Formula  Case  Theory  Remark  ²⁷Al Fermi contact coupling A_iso [MHz]  Axial part b of the aluminum-27 hyperfine interaction (A∥ = A_iso + 2b) [MHz]
wurtzite aluminium nitride  Zr–Ge complex (Zr_Al–Ge_Al), charge +1, spin 1/2, about Cs symmetry, nucleus: Al with 4 N at 1.87 to 1.92 Å, 2.94 Å from the atom with the most spin, mean of 2 alike  r2SCAN on HSE06 geometries  this charge is never the stable one; the isotropic part lacks core polarization  8.74  -0.45
corundum (aluminium oxide)  Zr–Hf complex (Zr_Al–Hf_Al), charge -1, spin 1/2, about C1 symmetry, nucleus: Al with 6 O at 1.82 to 1.99 Å, 3.5 Å from the atom with the most spin  DD-PBE0 on HSE06 geometries  the isotropic part lacks core polarization  21.9  0.41